BiV₃O₉ (C222₁, No. 20), p-type transport by r2SCAN + spin-orbit coupling -> Seebeck coefficient at 300 K (doping 1e+18 per cm³) 716 μV/K, Seebeck coefficient at 300 K (doping 1e+19 per cm³) 518 μV/K, Seebeck coefficient at 300 K (doping 1e+20 per cm³) 321 μV/K, Seebeck coefficient at 300 K (doping 1e+21 per cm³) 133 μV/K
ordered Mg₀.₅Cd₀.₅Te (Pmc2₁, No. 26), p-type transport by HSE06 + spin-orbit coupling -> Seebeck coefficient at 300 K (doping 1e+18 per cm³) 497 μV/K, Seebeck coefficient at 300 K (doping 1e+19 per cm³) 305 μV/K, Seebeck coefficient at 300 K (doping 1e+20 per cm³) 139 μV/K, Seebeck coefficient at 300 K (doping 1e+21 per cm³) 36 μV/K
SrP₃ (C2/m, No. 12), p-type transport by r2SCAN + spin-orbit coupling (remark: The undoped crystal's own electrons and holes change the coefficient by 10 μV/K or more up to 10¹⁹ per cm³ at 300 K, up to 10²⁰ at 600 K and up to 10²⁰ at 900 K, and the second set's often at heavier doping and lower temperature too. Those values hang on the gap, and on giving electrons and holes the same relaxation time. r2SCAN can close a real gap. HSE06 gives these bands a gap of 0.31 eV) -> Seebeck coefficient at 300 K (doping 1e+18 per cm³) 58 μV/K, Seebeck coefficient at 300 K (doping 1e+19 per cm³) 146 μV/K, Seebeck coefficient at 300 K (doping 1e+20 per cm³) 93 μV/K, Seebeck coefficient at 300 K (doping 1e+21 per cm³) 15 μV/K
spinel ZnSc₂S₄, p-type transport by r2SCAN + spin-orbit coupling (remark: The undoped crystal's own electrons and holes change the coefficient by 10 μV/K or more up to 10¹⁸ per cm³ at 900 K, and the second set's often at heavier doping and lower temperature too. Those values hang on the gap, and on giving electrons and holes the same relaxation time. r2SCAN usually makes a gap too narrow. HSE06 gives these bands a gap of 1.53 eV) -> Seebeck coefficient at 300 K (doping 1e+18 per cm³) 534 μV/K, Seebeck coefficient at 300 K (doping 1e+19 per cm³) 339 μV/K, Seebeck coefficient at 300 K (doping 1e+20 per cm³) 166 μV/K, Seebeck coefficient at 300 K (doping 1e+21 per cm³) 56 μV/K
CoO2H (R-3m), electrons by r2SCAN+U + spin-orbit coupling -> Seebeck coefficient at 300 K (doping 1e+18 per cm³) -686 μV/K, Seebeck coefficient at 300 K (doping 1e+19 per cm³) -488 μV/K, Seebeck coefficient at 300 K (doping 1e+20 per cm³) -293 μV/K, Seebeck coefficient at 300 K (doping 1e+21 per cm³) -121 μV/K
Sr4Ta2O9 (P63/m), holes by r2SCAN + spin-orbit coupling (remark: The holes are so heavy that they may hop rather than move in bands, which the calculation assumes) -> Seebeck coefficient at 300 K (doping 1e+18 per cm³) 759 μV/K, Seebeck coefficient at 300 K (doping 1e+19 per cm³) 561 μV/K, Seebeck coefficient at 300 K (doping 1e+20 per cm³) 362 μV/K, Seebeck coefficient at 300 K (doping 1e+21 per cm³) 164 μV/K
ZnBeS₂ (Pna2₁, No. 33), n-type carriers by r2SCAN + spin-orbit coupling -> Seebeck coefficient at 300 K (doping 1e+18 per cm³) -588 μV/K, Seebeck coefficient at 300 K (doping 1e+19 per cm³) -392 μV/K, Seebeck coefficient at 300 K (doping 1e+20 per cm³) -209 μV/K, Seebeck coefficient at 300 K (doping 1e+21 per cm³) -71 μV/K
Ca₅GeSe₆ (C2/m, No. 12), n-type carriers by HSE06 + spin-orbit coupling -> Seebeck coefficient at 300 K (doping 1e+18 per cm³) -492 μV/K, Seebeck coefficient at 300 K (doping 1e+19 per cm³) -296 μV/K, Seebeck coefficient at 300 K (doping 1e+20 per cm³) -122 μV/K, Seebeck coefficient at 300 K (doping 1e+21 per cm³) -27 μV/K
luzonite-type InGa3P4 (P-43m), electrons by HSE06 + spin-orbit coupling -> Seebeck coefficient at 300 K (doping 1e+18 per cm³) -266 μV/K, Seebeck coefficient at 300 K (doping 1e+19 per cm³) -113 μV/K, Seebeck coefficient at 300 K (doping 1e+20 per cm³) -107 μV/K, Seebeck coefficient at 300 K (doping 1e+21 per cm³) -51 μV/K
SrY2Si2S8 (Cc), electrons by r2SCAN + spin-orbit coupling (remark: The electrons are so heavy that they may hop rather than move in bands, which the calculation assumes) -> Seebeck coefficient at 300 K (doping 1e+18 per cm³) -691 μV/K, Seebeck coefficient at 300 K (doping 1e+19 per cm³) -493 μV/K, Seebeck coefficient at 300 K (doping 1e+20 per cm³) -295 μV/K, Seebeck coefficient at 300 K (doping 1e+21 per cm³) -102 μV/K
RbGeIO₆ (P312, No. 149), p-type transport by r2SCAN + spin-orbit coupling (remark: The holes are so heavy that they may hop rather than move in bands, which the calculation assumes) -> Seebeck coefficient at 300 K (doping 1e+18 per cm³) 861 μV/K, Seebeck coefficient at 300 K (doping 1e+19 per cm³) 663 μV/K, Seebeck coefficient at 300 K (doping 1e+20 per cm³) 464 μV/K, Seebeck coefficient at 300 K (doping 1e+21 per cm³) 265 μV/K
ZnP₄ (P4₁2₁2, No. 92), p-type transport by HSE06 + spin-orbit coupling -> Seebeck coefficient at 300 K (doping 1e+18 per cm³) 710 μV/K, Seebeck coefficient at 300 K (doping 1e+19 per cm³) 512 μV/K, Seebeck coefficient at 300 K (doping 1e+20 per cm³) 314 μV/K, Seebeck coefficient at 300 K (doping 1e+21 per cm³) 120 μV/K
russellite Bi₂WO₆, p-type transport by r2SCAN + spin-orbit coupling -> Seebeck coefficient at 300 K (doping 1e+18 per cm³) 688 μV/K, Seebeck coefficient at 300 K (doping 1e+19 per cm³) 490 μV/K, Seebeck coefficient at 300 K (doping 1e+20 per cm³) 293 μV/K, Seebeck coefficient at 300 K (doping 1e+21 per cm³) 119 μV/K
SrBiVO5 (P-1), holes by HSE06 + spin-orbit coupling -> Seebeck coefficient at 300 K (doping 1e+18 per cm³) 624 μV/K, Seebeck coefficient at 300 K (doping 1e+19 per cm³) 427 μV/K, Seebeck coefficient at 300 K (doping 1e+20 per cm³) 235 μV/K, Seebeck coefficient at 300 K (doping 1e+21 per cm³) 82 μV/K
CaBi₂O₄ (Imma, No. 74), n-type carriers by HSE06 + spin-orbit coupling -> Seebeck coefficient at 300 K (doping 1e+18 per cm³) -547 μV/K, Seebeck coefficient at 300 K (doping 1e+19 per cm³) -351 μV/K, Seebeck coefficient at 300 K (doping 1e+20 per cm³) -174 μV/K, Seebeck coefficient at 300 K (doping 1e+21 per cm³) -53 μV/K
ZnAs (Pbca, No. 61), n-type carriers by r2SCAN + spin-orbit coupling (remark: The undoped crystal's own electrons and holes change the coefficient by 10 μV/K or more up to 10¹⁸ per cm³ at 600 K and up to 10¹⁹ at 900 K, and the second set's often at heavier doping and lower temperature too. Those values hang on the gap, and on giving electrons and holes the same relaxation time. r2SCAN usually makes a gap too narrow. HSE06 gives these bands a gap of 0.90 eV) -> Seebeck coefficient at 300 K (doping 1e+18 per cm³) -462 μV/K, Seebeck coefficient at 300 K (doping 1e+19 per cm³) -268 μV/K, Seebeck coefficient at 300 K (doping 1e+20 per cm³) -107 μV/K, Seebeck coefficient at 300 K (doping 1e+21 per cm³) -31 μV/K
RbNaMgP2O7 (Cmc21), holes by HSE06 + spin-orbit coupling -> Seebeck coefficient at 300 K (doping 1e+18 per cm³) 745 μV/K, Seebeck coefficient at 300 K (doping 1e+19 per cm³) 546 μV/K, Seebeck coefficient at 300 K (doping 1e+20 per cm³) 347 μV/K, Seebeck coefficient at 300 K (doping 1e+21 per cm³) 141 μV/K
Mg₈ZnN₆ (P6₃/mcm, No. 193), p-type transport by HSE06 + spin-orbit coupling -> Seebeck coefficient at 300 K (doping 1e+18 per cm³) 693 μV/K, Seebeck coefficient at 300 K (doping 1e+19 per cm³) 494 μV/K, Seebeck coefficient at 300 K (doping 1e+20 per cm³) 296 μV/K, Seebeck coefficient at 300 K (doping 1e+21 per cm³) 103 μV/K
Sr₆TiO₈ (Fm-3m, No. 225), n-type carriers by r2SCAN + spin-orbit coupling -> Seebeck coefficient at 300 K (doping 1e+18 per cm³) -630 μV/K, Seebeck coefficient at 300 K (doping 1e+19 per cm³) -436 μV/K, Seebeck coefficient at 300 K (doping 1e+20 per cm³) -260 μV/K, Seebeck coefficient at 300 K (doping 1e+21 per cm³) -114 μV/K
Ba(SCN)2 (C2/c), holes by r2SCAN + spin-orbit coupling (remark: The holes are so heavy that they may hop rather than move in bands, which the calculation assumes) -> Seebeck coefficient at 300 K (doping 1e+18 per cm³) 746 μV/K, Seebeck coefficient at 300 K (doping 1e+19 per cm³) 548 μV/K, Seebeck coefficient at 300 K (doping 1e+20 per cm³) 351 μV/K, Seebeck coefficient at 300 K (doping 1e+21 per cm³) 161 μV/K
Cd3BeS4 (I-42m), electrons by r2SCAN + spin-orbit coupling -> Seebeck coefficient at 300 K (doping 1e+18 per cm³) -293 μV/K, Seebeck coefficient at 300 K (doping 1e+19 per cm³) -121 μV/K, Seebeck coefficient at 300 K (doping 1e+20 per cm³) -32 μV/K
Na4SnS4 (P-421c), holes by r2SCAN + spin-orbit coupling -> Seebeck coefficient at 300 K (doping 1e+18 per cm³) 606 μV/K, Seebeck coefficient at 300 K (doping 1e+19 per cm³) 408 μV/K, Seebeck coefficient at 300 K (doping 1e+20 per cm³) 218 μV/K, Seebeck coefficient at 300 K (doping 1e+21 per cm³) 76 μV/K
Ag₃VO₄ (C2/c, No. 15), n-type carriers by r2SCAN + spin-orbit coupling (remark: The undoped crystal's own electrons and holes change the coefficient by 10 μV/K or more up to 10¹⁸ per cm³ at 900 K, and the second set's often at heavier doping and lower temperature too. Those values hang on the gap, and on giving electrons and holes the same relaxation time. r2SCAN usually makes a gap too narrow. HSE06 gives these bands a gap of 2.03 eV) -> Seebeck coefficient at 300 K (doping 1e+18 per cm³) -605 μV/K, Seebeck coefficient at 300 K (doping 1e+19 per cm³) -407 μV/K, Seebeck coefficient at 300 K (doping 1e+20 per cm³) -212 μV/K, Seebeck coefficient at 300 K (doping 1e+21 per cm³) -55 μV/K
KNa₃WO₅ (C2/m, No. 12), n-type carriers by r2SCAN + spin-orbit coupling (remark: The electrons are so heavy that they may hop rather than move in bands, which the calculation assumes) -> Seebeck coefficient at 300 K (doping 1e+18 per cm³) -756 μV/K, Seebeck coefficient at 300 K (doping 1e+19 per cm³) -558 μV/K, Seebeck coefficient at 300 K (doping 1e+20 per cm³) -360 μV/K, Seebeck coefficient at 300 K (doping 1e+21 per cm³) -160 μV/K
Hg3ZnS4 (P-43m), electrons by r2SCAN + spin-orbit coupling (remark: The undoped crystal's own electrons and holes change the coefficient by 10 μV/K or more up to 10¹⁸ per cm³ at 600 K and up to 10¹⁸ at 900 K, and the second set's often at heavier doping and lower temperature too. Those values hang on the gap, and on giving electrons and holes the same relaxation time. r2SCAN usually makes a gap too narrow. HSE06 gives these bands a gap of 1.04 eV) -> Seebeck coefficient at 300 K (doping 1e+18 per cm³) -156 μV/K, Seebeck coefficient at 300 K (doping 1e+19 per cm³) -53 μV/K
Mg6Sn2Si (Immm), holes by r2SCAN + spin-orbit coupling (remark: The undoped crystal's own electrons and holes change the coefficient by 10 μV/K or more up to 10¹⁸ per cm³ at 300 K, up to 10¹⁹ at 600 K and up to 10²⁰ at 900 K, and the second set's often at heavier doping and lower temperature too. Those values, of which some even have their sign reversed, hang on the gap, and on giving electrons and holes the same relaxation time. r2SCAN usually makes a gap too narrow. HSE06 gives these bands a gap of 0.26 eV) -> Seebeck coefficient at 300 K (doping 1e+18 per cm³) 348 μV/K, Seebeck coefficient at 300 K (doping 1e+19 per cm³) 226 μV/K, Seebeck coefficient at 300 K (doping 1e+20 per cm³) 110 μV/K, Seebeck coefficient at 300 K (doping 1e+21 per cm³) 35 μV/K
MgTiN₂ (Pnma, No. 62), p-type transport by HSE06 + spin-orbit coupling -> Seebeck coefficient at 300 K (doping 1e+18 per cm³) 395 μV/K, Seebeck coefficient at 300 K (doping 1e+19 per cm³) 205 μV/K, Seebeck coefficient at 300 K (doping 1e+20 per cm³) 66 μV/K
Bi₂(SO₄)₃ (R-3, No. 148), n-type carriers by HSE06 + spin-orbit coupling -> Seebeck coefficient at 300 K (doping 1e+18 per cm³) -656 μV/K, Seebeck coefficient at 300 K (doping 1e+19 per cm³) -458 μV/K, Seebeck coefficient at 300 K (doping 1e+20 per cm³) -260 μV/K, Seebeck coefficient at 300 K (doping 1e+21 per cm³) -64 μV/K
NaMgBO₃ (C2/c, No. 15), p-type transport by HSE06 + spin-orbit coupling -> Seebeck coefficient at 300 K (doping 1e+18 per cm³) 627 μV/K, Seebeck coefficient at 300 K (doping 1e+19 per cm³) 430 μV/K, Seebeck coefficient at 300 K (doping 1e+20 per cm³) 238 μV/K, Seebeck coefficient at 300 K (doping 1e+21 per cm³) 90 μV/K
SnSe₂ (Fd-3m, No. 227), n-type carriers by r2SCAN + spin-orbit coupling (remark: The undoped crystal's own electrons and holes change the coefficient by 10 μV/K or more up to 10¹⁸ per cm³ at 600 K and up to 10¹⁹ at 900 K, and the second set's often at heavier doping and lower temperature too. Those values hang on the gap, and on giving electrons and holes the same relaxation time. r2SCAN usually makes a gap too narrow. HSE06 gives these bands a gap of 0.92 eV) -> Seebeck coefficient at 300 K (doping 1e+18 per cm³) -457 μV/K, Seebeck coefficient at 300 K (doping 1e+19 per cm³) -266 μV/K, Seebeck coefficient at 300 K (doping 1e+20 per cm³) -102 μV/K, Seebeck coefficient at 300 K (doping 1e+21 per cm³) -24 μV/K
MgAlBO₄ (Pnma, No. 62), p-type transport by HSE06 + spin-orbit coupling -> Seebeck coefficient at 300 K (doping 1e+18 per cm³) 715 μV/K, Seebeck coefficient at 300 K (doping 1e+19 per cm³) 517 μV/K, Seebeck coefficient at 300 K (doping 1e+20 per cm³) 320 μV/K, Seebeck coefficient at 300 K (doping 1e+21 per cm³) 138 μV/K
K₃ScSi₂O₇ (P6₃/mmc, No. 194), p-type transport by r2SCAN + spin-orbit coupling -> Seebeck coefficient at 300 K (doping 1e+18 per cm³) 621 μV/K, Seebeck coefficient at 300 K (doping 1e+19 per cm³) 423 μV/K, Seebeck coefficient at 300 K (doping 1e+20 per cm³) 225 μV/K, Seebeck coefficient at 300 K (doping 1e+21 per cm³) 56 μV/K